Simulation summary

Task: estimate the r²SCAN+rVV10 result for TiZrTe4 (P2/m, #10).
Answer: bulk modulus B0 29 GPa

Q: What does DFT (r2SCAN) give for GaGeCN (R3m, #160)?
A: The bulk modulus B0 is 191 GPa.

Q: What does r²SCAN+rVV10 give for TlKSe (Pmn21, #31)?
A: The bulk modulus B0 is 18 GPa.

Q: What does DFT (r2SCAN) give for AlRh4Mg3 (I41/amd, #141)?
A: The bulk modulus B0 is 147 GPa.

Q: What does DFT (r2SCAN) give for ThAl3C3 (P63/mmc)?
A: The bulk modulus B0 is 167 GPa.

Task: estimate the r²SCAN+rVV10 result for GaKTe2 (C2/c, #15).
Answer: bulk modulus B0 23 GPa

Q: What does r²SCAN+rVV10 give for LiMgIrSn (F-43m)?
A: The bulk modulus B0 is 115 GPa.

Task: estimate the r²SCAN+rVV10 result for Sr4Sb2Se (Cc, #9).
Answer: bulk modulus B0 36 GPa